Computed values

(101̄0)-oriented wurtzite BP surface, 8.3 Å film
functional: PET-OMAD-S (machine-learned potential)
surface energy: 1.73 J/m²